DFT results

Crystal & Space group & System & Functional & Adsorption energy of intact H$_2$O (r²SCAN) [eV] \\
\hline
LiMgMnIn14As16 & Fmm2 & (111) surface & r2SCAN meta-GGA & -1.11 \\
Ga$_8$Ge & Fmmm, No. 69 & (010) slab & r2SCAN meta-GGA & -0.15 \\
L21 Ru$_2$VGe & - & (110) slab & r2SCAN meta-GGA & -0.81 \\
Co$_2$Ga$_3$ & P-3m1, No. 164 & (01-11) slab & r2SCAN meta-GGA & -0.39 \\
Hf$_9$Si$_8$N$_{16}$ & P31m, No. 157 & (0001) slab & r2SCAN meta-GGA & -0.15 \\
Co5Ni3Pt7 & Cmmm & (100) surface & r2SCAN meta-GGA & -0.60 \\
Y$_8$As$_9$S$_7$ & Pm, No. 6 & (001) slab & r2SCAN meta-GGA & -0.77 \\
Nb$_2$Fe$_9$Ni$_3$P$_7$ & P-6, No. 174 & (12-31) slab & r2SCAN meta-GGA & -0.85 \\
FeNiB & C2, No. 5 & (001) slab & r2SCAN meta-GGA & -0.72 \\
Nb$_2$AuC & P-3m1, No. 164 & (0001) slab & r2SCAN meta-GGA & -0.28 \\
NiCu$_{26}$Ge$_3$ & Pm, No. 6 & (001) slab & r2SCAN meta-GGA & -0.47 \\
Zr2AuN & Cmcm & (010) surface & r2SCAN meta-GGA & -0.67 \\
Ta4Zn & P21/m & (001) surface & r2SCAN meta-GGA & -0.39 \\
CaBi$_{12}$BeTe$_{21}$ & R3, No. 146 & (0001) slab & r2SCAN meta-GGA & -0.46 \\
Co$_{10}$Ge$_3$Si$_7$ & P2$_1$, No. 4 & (100) slab & r2SCAN meta-GGA & -0.63 \\
Th2As3S & P21/m & (001) surface & r2SCAN meta-GGA & -0.85 \\
BaNi$_2$V$_2$O$_8$ & R-3, No. 148 & (0001) slab & r2SCAN meta-GGA & -0.92 \\
Ni$_3$Cu$_2$ & I4/mmm, No. 139 & (001) slab & r2SCAN meta-GGA & -0.30 \\
MgPt2Zn & I4/mmm & (112) surface & r2SCAN meta-GGA & -0.78 \\
NbRh$_5$P & P4/mmm, No. 123 & (001) slab & r2SCAN meta-GGA & -0.31 \\
Mo5OsGaSi & P4mm & (001) surface & r2SCAN meta-GGA & -0.84 \\
Sn$_9$As$_6$OS$_2$ & Cm, No. 8 & (132) slab & r2SCAN meta-GGA & -0.40 \\
Hf$_2$Ti$_4$HgC$_4$Cl$_3$ & P-3m1, No. 164 & (0001) slab & r2SCAN meta-GGA & -0.67 \\
K2MgAlGe2 & P-4m2 & (001) surface & r2SCAN meta-GGA & -0.61 \\